{"compound": "transfer of one hydrogen atom from N2H4* to the surface, leaving NH2NH*, on Rh(111) initially covered with 1.3 Cp rings/nm²", "system": "cell cross-section 1.57 nm^2", "method": "harmonic transition-state theory on optB88-vdW//rev-vdW-DF2", "remark": "the same calculation in rev-vdW-DF2 missed its lab check on clean surfaces' barriers; any barrier to entering the layer is left out", "log10 of the reaction probability per collision from the gas (300 °C, if the layer doesn't block it)": 0.0}